Computed values

Calculations on PdHf2O5 (space group No. 1) with r²SCAN yield an energy of formation of -2.91 eV per atom.
With r²SCAN, we obtain for Al2ZrN3 (space group P63mc) an energy of formation of -1.44 eV per atom.
With r²SCAN, we obtain for Ti3TcO8 (space group No. 21) a net moment of 0.00 μB per atom.
Calculations on Ba3Sc2V2P2O5 (space group No. 139) with r²SCAN yield a bulk modulus of 92 GPa.
Calculations on Bi2Pd3S6 (space group No. 12) with r2SCAN+rVV10 yield a theoretical least direct gap of 0.81 eV.
Calculations on Mo3As5 (space group No. 12) with r2SCAN+rVV10 yield a volume of 17.7 Å³ per atom.
With PBEsol+DMFT at 600 K with a fixed double counting, paramagnetic, we obtain for CoPtBe2 (space group No. 225) (double counting: fixed, bands: pbesol, kelvin: 600) a paramagnet's gap by DMFT of 0.0 eV, a mass enhancement by DMFT of 1.40, an electronic heat capacity coefficient γ by DMFT, per formula unit of 3.7 mJ/(mol K²), a paramagnet's largest lasting local moment along one axis by DMFT of 0.20 μB and a largest instantaneous local moment along one axis by DMFT of 1.31 μB.
Calculations on C2NF3 (space group No. 62) with G0W0@r2SCAN yield a theoretical least direct gap by G0W0 with spin-orbit coupling of 13.29 eV and a theoretical excess of the least direct gap over the band gap by G0W0 with spin-orbit coupling of 0.00 eV.
Calculations on AlSbO3S (space group No. 63) with r2SCAN+rVV10 yield a net moment of 0.00 μB per atom.
Calculations on Ba2NiAs2 (space group No. 64) with r²SCAN yield a density of 5.39 g/cm³, an energy above competing phases of 105 meV/atom and a cohesive energy of 3.86 eV/atom.
Calculations on MnSi (space group No. 221) (ISPIN = 1) with r²SCAN yield an energy of formation of -0.11 eV per atom. Measurements on MnSi (P213) find a formation enthalpy of -58.8 kJ/mol (298 K).
Calculations on AlHfVO6 (space group P2/c) with r²SCAN yield a density of 6.57 g/cm³, an energy above competing phases of 49 meV/atom and a cohesive energy of 6.64 eV/atom.
With r2SCAN+rVV10, we obtain for WBi (space group No. 164) an energy of formation of 0.05 eV per atom.
With r²SCAN, we obtain for Zn2Au2O3 (space group No. 2) a volume of 13.8 Å³ per atom.
With r2SCAN with the coupling to phonons, we obtain for NbAl12 (space group No. 204) a Sommerfeld coefficient γ in r2SCAN of 30.30 mJ/(mol K²).
Calculations on HfCuAg2 (space group No. 129) with r²SCAN yield a volume of 17.1 Å³ per atom.